Calculations on Cr single atom + V_S(top) + V_S(bottom), nearest pair, in free-standing 1T-SnS2 monolayer (transition state for permeation through the layer) with r²SCAN+rVV10 yield a distance from the sheet's mid-plane of 0.18 Å, a Bader charge of Cr of 0.86 e, a Hirshfeld moment of Cr of 3.75 μB, a net spin moment of 4 μB, a shortest Cr-S distance of 2.37 Å and a shortest Cr-Sn distance of 2.59 Å.

With LAK ΔSCF on r²SCAN geometries, we obtain for an O atom (neighbours Zn at 1.93 Å (which has 4 O), Zn at 1.95 Å (4 O), Zn at 2.01 Å (5 O), In at 2.45 Å (4 O); 3.71 Å from the defect) at an O vacancy holding one H (charge -1; as H on metal; the missing O was bonded to 1 In, 1 Ga and 2 Zn; nearest metals Ga at 1.9 Å, Zn at 2.0 Å, Zn at 2.3 Å, In at 2.9 Å and Zn at 3.5 Å) in amorphous phase of In-Ga-Zn-O with 1:3:6 cation stoichiometry (remark: not checked against measurements; a learned potential made the glass; it may ionize in a larger cell; metals trap two of the electrons, and in HSE06 such forms are almost never as stable as charge +1; without the cell's charged background, about 0.2 eV higher per unit of positive charge) a core-level O 1s binding-energy shift (relative to its element's mean in the defect-free film) of -1.10 eV.

Calculations on gaseous CCl2I2⁻ (doublet, anion of: dichlorodiiodomethane) with ωB97X-D3(BJ) yield a Hirshfeld charge on the C atom of -0.13 e, a Hirshfeld charge on each Cl atom of -0.10 e, a least positive Hirshfeld charge on one I atom of -0.54 e, a most positive Hirshfeld charge on one I atom of -0.12 e, a Hirshfeld spin population on the C atom of 0.39 and a Hirshfeld spin population on each Cl atom of 0.06.

With HSE06 on r²SCAN geometries, we obtain for a Ga atom (bonded to 5 O; 2.39 Å from the defect) at interstitial H (charge +1; as a hydroxyl; nearest metals Ga at 2.3 Å, Ga at 2.4 Å, Zn at 2.4 Å, Ga at 2.7 Å and Ga at 2.8 Å) in amorphous oxide of Ga and Zn in the atomic ratio 5:1 (remark: such values missed their lab check; a learned potential made the glass) a quadrupole coupling C_Q of ⁷¹Ga of -22.3 MHz.

Calculations on the gas-phase dissociative ionization e⁻ + RhCp(CO)(N2) → RhCp(N2) + CO⁺ + 2 e⁻ with ωB97M-V//ωB97X-D3(BJ) (remark: not checked against measurements; a ground state's spin is unsure) yield a thermochemical threshold energy at 0 K of 16.21 eV.

With transition-state theory on HSE06-D3(BJ)//r²SCAN+rVV10, we obtain for the reaction C3H9Si* + H2 → C3H10Si + H* at a full inhibitor layer of (dimethylamino)trimethylsilane (bound by SiMe3(NMe2) + H* → SiC3H9* + C2H7N; 2.7 per nm²) on a-MoO3 surface (4.1 OH nm⁻²) representing the native oxide of molybdenum (1.46 nm² supercell, gas pressure 10 Pa) (remark: r2SCAN+rVV10 missed its lab check on layers' densities and losses; one patch of a glass that a learned potential made; with estimated vibrations) a log10 of the rate constant of the reaction from the adsorbed state in s⁻¹ (250 °C) of -11.3.

With optB88-vdW//r²SCAN+rVV10, we obtain for Si2H6 adsorbed on Si(100)-(2×1), with one H on each dimer atom (1.18 nm² cell) (remark: not checked against measurements) a molecular adsorption energy (negative if bound) of -0.46 eV.

Calculations on wurtzite AlN co-doped with Be (8.33% of cation sites) and Hf (8.33% of cation sites) (cell and ions relaxed to zero stress, single Al40Be4Hf4N48 SQS cell) with DFT (LDA) (remark: the same calculation in r2SCAN+rVV10 missed its lab check) yield an optical permittivity perpendicular to c of 4.86 and an optical permittivity along c of 5.16.

Calculations on SiCl4 on 1 ML Cl-capped Ge(111) (one Cl atop each top Ge) (molecular adsorption, coverage 0.80 nm⁻²) with ωB97M-V//r²SCAN+rVV10 (remark: not checked against measurements) yield an adsorption energy (negative if bound) of -0.33 eV.

Calculations on the aqueous cleavage of the Si-Si bond of SiH2-SiH2 in the ring SiH2(SiH2)3 (a cluster model of amorphous silicon) by F⁻ (3 additional explicit water molecules, 1 M etchant, associative mechanism) with PBE0-D3(BJ)/SMD//B3LYP-D4 (remark: this method missed its lab check; no saddle was found, so a constrained structure stands in for it) yield a Gibbs energy of the third transition state relative to the separated reactants (Si-O forms, 25 °C) of 47.0 kJ/mol.

Calculations on the IrO2⁺ + I + 2e⁻ channel in electron ionization of gaseous IrO2I with ωB97M-V//ωB97X-D3(BJ) (remark: not checked against measurements; includes a large, rough spin-orbit shift) yield a thermochemical threshold energy at 0 K of 12.98 eV.

With r²SCAN+rVV10//rev-vdW-DF2, we obtain for the reaction SiH2N(C(CH3)(NCH(CH3)2))(CH(CH3)2)* → SiHN(C(CH3)(NCH(CH3)2))(CH(CH3)2)* + H* on Co(0001) (remark: the same calculation in rev-vdW-DF2 missed its lab check; its magnetic state may differ from rev-vdW-DF2's; the barrier may be far too high, as the path may not begin at the reactant's lowest pose) an activation barrier from the adsorbed reactant of 0.76 eV.

Calculations on TiO2 (anatase, 8 f.u.) with Ti partially replaced by 2 Al and 2 Sb (stress-free C2/m cell, most stable atomic arrangement found, axes from the ideal anatase unit cell (a ≤ b)) with DFT (LDA) (remark: not checked against measurements) yield a lattice constant a of 3.720 Å, a lattice constant b of 3.766 Å, a lattice constant c of 9.583 Å, a volume per formula unit of 33.57 Å³ and a largest deviation of a cell angle from 90° of 0.2 degrees.

Calculations on the reaction Ru(tmm)(CO)3 → Ru(tmm)(CO)2* + CO* (Ru(tmm)(CO)3 = tricarbonyl(trimethylenemethane)ruthenium) at a full inhibitor layer of 2,2,6,6-tetramethyl-3,5-heptanedione (enol) (bound by Hthd → C11H19O2* + ½ H2; 1.3 per nm²) on clean Cu(111) (1.48 nm² supercell, gas pressure 10 Pa) with transition-state theory on rev-vdW-DF2//r²SCAN+rVV10 (remark: not checked against measurements; from a constrained structure, not a true saddle; the inhibitors move aside, over an unknown barrier; the product can fall back, so it assumes a further step that takes 1 s; the top may be a constrained point on the way into the layer; with estimated vibrations) yield a log10 of the net rate per site in s⁻¹, ignoring competing reactions (150 °C) of -10.5, a log10 of the net rate per site in s⁻¹, ignoring competing reactions (250 °C) of -11.1 and a log10 of the net rate per site in s⁻¹, ignoring competing reactions (350 °C) of -11.4.

With transition-state theory with Eckart tunneling on PBE0-D3(BJ)//ωB97X-D3(BJ), we obtain for the gas-phase reaction Ru(chd)(CO)2 + Si(OH)(NH2)3 → RuH(OSi(NH2)3)(chd)(CO)2 (second reactant: a molecular model of a silanol on nitride; surface modeled: silicon nitride; chd: 1,3-cyclohexadiene) (remark: not checked against measurements; part of the path wasn't followed, so the barrier may be higher) a log10 of the rate constant in cm³ molecule⁻¹ s⁻¹ (100 °C, high-pressure limit) of -28.1, a log10 of the rate constant in cm³ molecule⁻¹ s⁻¹ (200 °C, high-pressure limit) of -25.7, a log10 of the rate constant in cm³ molecule⁻¹ s⁻¹ (300 °C, high-pressure limit) of -24.0 and a log10 of the rate constant in cm³ molecule⁻¹ s⁻¹ (400 °C, high-pressure limit) of -22.9.

Calculations on a free-standing 1.09 nm thick (010) film of TiSi [Pnma] (6 atomic layers) with DFT-r2SCAN yield a density of states at the Fermi level of 0.537 states/(eV atom).